{"formula": "CeEuF6", "sg": "Fm-3m", "xc": "DFT-r2SCAN", "magnetization [T]": 0.43, "spin polarisation P(EF) [%]": 100}
{"formula": "BaScCo4P4", "sg": "P4/mmm", "xc": "DFT-r2SCAN", "magnetization [T]": 0.20, "spin polarisation P(EF) [%]": 0.0}
{"formula": "Sc2AuN", "sg": "Cmcm", "xc": "DFT-r2SCAN", "magnetization [T]": 0.053, "spin polarisation P(EF) [%]": -20}
{"formula": "tetragonal MoNiIr₂", "sg": "I4/mmm", "xc": "DFT-r2SCAN", "magnetization [T]": 0.051, "spin polarisation P(EF) [%]": -10}
{"formula": "tetragonal CuMg₁₄MnO₁₆", "sg": "P4/mmm", "xc": "r2SCAN+U", "magnetization [T]": 0.21, "spin polarisation P(EF) [%]": -56}
{"formula": "cubic TiNiIrZn", "sg": "F4̄3m", "xc": "DFT-r2SCAN", "magnetization [T]": 0.080, "spin polarisation P(EF) [%]": -20}
{"formula": "monoclinic Ni₃Ir₈", "sg": "C2/m", "xc": "DFT-r2SCAN", "magnetization [T]": 0.22, "spin polarisation P(EF) [%]": -16}
{"formula": "orthorhombic Y₅Si₂Te₂", "sg": "Cmce", "xc": "r2SCAN+rVV10", "magnetization [T]": 0.092, "spin polarisation P(EF) [%]": -12}